Within DFT-HSE06, a ZnSnSb$_{2}$(101)/AgAlTe$_{2}$(101) heterostructure, fit 2 (remark: this method missed its lab check) is found to have a band offset VBM(ZnSnSb$_{2}$) − VBM(AgAlTe$_{2}$) of 0.59 eV and a band offset CBM(ZnSnSb$_{2}$) − CBM(AgAlTe$_{2}$) of -1.02 eV. Within r2SCAN+rVV10 with HSE06 band edges, a LaYO$_{3}$(100)/ScAlN$_{2}$(010) [wurtzite (10-10)] heterostructure is found to have a band offset VBM(LaYO$_{3}$) − VBM(ScAlN$_{2}$) of -1.49 eV and a band offset CBM(LaYO$_{3}$) − CBM(ScAlN$_{2}$) of 0.66 eV. a CuInSe$_{2}$(110)/CuGaSe$_{2}$(110) heterostructure was studied in DFT-HSE06, where its band offset VBM(CuInSe$_{2}$) − VBM(CuGaSe$_{2}$) equals 0.07 eV. a MgSiAs$_{2}$(101)/CdSiAs$_{2}$(101) heterostructure, fit 3 was studied in r2SCAN+rVV10 (remark: not checked against measurements), where its band offset VBM(MgSiAs$_{2}$) − VBM(CdSiAs$_{2}$) equals -0.36 eV and its band offset CBM(MgSiAs$_{2}$) − CBM(CdSiAs$_{2}$) equals -0.03 eV. Within r2SCAN+rVV10 with HSE06 band edges, a SiC$_{2}$N$_{4}$(110)/SrH$_{2}$(001) heterostructure is found to have a band offset VBM(SiC$_{2}$N$_{4}$) − VBM(SrH$_{2}$) of -1.79 eV and a band offset CBM(SiC$_{2}$N$_{4}$) − CBM(SrH$_{2}$) of -0.44 eV. an AlSb(100)/GdInO$_{3}$(10$\bar{1}$0) heterostructure was studied in r2SCAN+rVV10 with HSE06 band edges (remark: 4f levels left out), where its band offset VBM(AlSb) − VBM(GdInO$_{3}$) equals 3.05 eV and its band offset CBM(AlSb) − CBM(GdInO$_{3}$) equals 1.06 eV. Within r2SCAN+rVV10, an AgInS$_{2}$(101)/CdSiAs$_{2}$(101) heterostructure, fit 2 (remark: this method missed its lab check) is found to have a band offset VBM(AgInS$_{2}$) − VBM(CdSiAs$_{2}$) of -0.08 eV and a band offset CBM(AgInS$_{2}$) − CBM(CdSiAs$_{2}$) of -0.40 eV. Within r2SCAN+rVV10 with HSE06 band edges, a Si(100)/BiInO$_{3}$(110) heterostructure is found to have a band offset VBM(Si) − VBM(BiInO$_{3}$) of 1.49 eV.